Within optB88-vdW//rev-vdW-DF2, the reaction Ti(C6H6)2* → Ti(cyclo[CCHCHCHCHCH])(C6H6)* + H* on Si-terminated C54-TiSi2(111) precovered with 5.5 I per nm² (surface cell area 1.82 nm²) (remark: the same calculation in rev-vdW-DF2 missed its lab check on clean surfaces' barriers; the barrier may be too low, as DFT didn't follow the whole path; it binds differently on the clean surface) is found to have a ΔΔE_TS (covered − clean, each vs. gas phase) of -0.04 eV.
Within optB88-vdW//rev-vdW-DF2, the reaction Rh(EtCp)(chd)* → Rh(chd)* + (EtCp)* on Rh(211) precovered with 11.2 H per nm² (1.78 nm² cell, chd: 1,3-cyclohexadiene) (remark: the same calculation in rev-vdW-DF2 missed its lab check on clean surfaces' barriers; the saddle has no imaginary mode on a rigid slab; an earlier saddle may be higher; it binds differently on the clean surface; the clean surface's value is doubtful) is found to have a ΔΔE_TS (covered − clean, each vs. gas phase) of 0.92 eV.
Within r²SCAN+rVV10//rev-vdW-DF2, the reaction CH3* → CH2* + H* on Si-terminated TaSi2(10-12) precovered with 7.9 CH3 per nm² (1.53 nm² cell) (remark: the same calculation in rev-vdW-DF2 missed its lab check on clean surfaces' barriers; the layer has a lower arrangement that the search missed; the surface itself rearranges; the layer rearranges into a higher form than its reference, and a lower one may exist) is found to have a ΔΔE_TS (covered − clean, each vs. gas phase) of 0.78 eV.
Within RPBE//rev-vdW-DF2, adsorbed HI splitting into H* and I* on the Co/Si-terminated CoSi (100) facet precovered with 6.0 I per nm² (surface cell area 1.17 nm²) (remark: it binds differently on the clean surface; the clean surface's value is doubtful) is found to have a ΔΔE_TS (covered − clean, each vs. gas phase) of 1.39 eV.